{"compound": "magnesium oxide (MgO)", "system": "Li_Mg–B_Mg, charge +1, spin 1/2, about Cs symmetry", "method": "DD-PBE0 on HSE06 geometries", "remark": "HSE06, which gave the structure, may spread the hole too far", "net spin on all the B atoms [electrons]": 0.00, "net spin on all the Li atoms [electrons]": 0.00, "net spin on all the Mg atoms [electrons]": -0.01, "net spin on all the O atoms [electrons]": 1.02}
{"compound": "o-hafnium oxide", "space_group": "Pca21", "system": "La_Hf–F_O, charge +1, spin 1/2, on the O site with 3 Hf at a mean 2.10 Å, about C1 symmetry, nucleus: Hf with 7 O at 2.01 to 2.33 Å, 2.09 Å from the atom with the most spin", "method": "PBEsol on HSE06 geometries", "remark": "a lower, rearranged state exists; the electron may be partly the host's own", "net spin on the atom (in its Voronoi cell) [electrons]": -0.006}
{"compound": "CH3CH2CH adsorbed on Mo/Si-terminated tetragonal MoSi2(110)", "method": "RPBE//rev-vdW-DF2", "remark": "the same calculation in rev-vdW-DF2 missed its lab check", "formation energy (against CH4(g) and H2(g)) [eV]": 2.76}
{"compound": "InGaZnO4 (R3m) with Mn on 11.1% of the Ga sites (1.4×10²¹ cm⁻³)", "system": "crystal with Ga and Zn in separate layers, periodic array of neutral dopants, at the undoped r2SCAN lattice, no spin-orbit coupling", "method": "TASK on r2SCAN geometries", "remark": "not checked against measurements", "band velocity relative to the undoped band's (corrected for the array's band folding, conduction band, at the level that one electron per dopant would reach)": 0.97, "spectral weight kept by the unfolded band (conduction band, at the level that one electron per dopant would reach) [%]": 96, "share of the band on Mn (conduction band, at the level that one electron per dopant would reach) [%]": 2.0, "share of the band on the replaced atom before doping (conduction band, at the level that one electron per dopant would reach) [%]": 2.1}
{"compound": "Al(C2H5)3 adsorbed on Al-terminated Al3Ta(110) precovered with 5.0 I per nm²", "system": "1.4 nm² cell", "method": "rev-vdW-DF2", "remark": "this method missed its lab check on clean surfaces; an adsorbed state may be short-lived; it may split as it lands; it binds differently on the clean surface", "change in adsorption energy from the clean surface (positive if weaker) [eV]": 0.78}
{"compound": "WSi2", "space_group": "I4/mmm", "system": "H migration by the interstitial mechanism, no tunneling, in the slowest direction, along [001]", "method": "r2SCAN + harmonic transition-state theory", "remark": "not checked against measurements", "log10 of the diffusivity in m²/s (100 °C)": -15.2, "log10 of the diffusivity in m²/s (400 °C)": -10.8, "log10 of the diffusivity in m²/s (800 °C)": -8.8, "activation energy of diffusion (Arrhenius slope at 400 °C) [eV]": 0.73, "log10 of the diffusion prefactor D0 in m²/s (400 °C)": -5.3}
{"compound": "amorphous oxide with a metal composition of In:Ga:Zn = 2:3:1", "system": "Ga atom (bonded to 4 O; 3.34 Å from the defect) at interstitial H (charge +1; as a hydroxyl; nearest metals Ga at 2.5 Å, Ga at 2.6 Å, Ga at 2.6 Å, Zn at 2.7 Å and In at 2.8 Å)", "method": "HSE06 on r2SCAN geometries", "remark": "such values missed their lab check; a learned potential made the glass; the sign means little, as η is near 1", "quadrupole coupling C_Q of ⁷¹Ga [MHz]": -14.9}
{"compound": "Ru", "space_group": "P63/mmc", "system": "cleavage through a sheet of Cr on Ru sites in the (0001) plane, 3.95 Cr per nm² or 1 per 4 primitive cells of the plane, neutral cell, cut between atomic planes 2.13 Å apart", "method": "RPBE on rescaled r2SCAN geometries", "remark": "the same calculation in r2SCAN missed its lab check; may be of another magnetic state", "change in the relaxed work of separation per Cr atom (its segregation energy from the crystal to the new surface, negative if it embrittles) [eV]": 0.06, "relative change in the relaxed work of separation (from the pure crystal's) [%]": 0.7}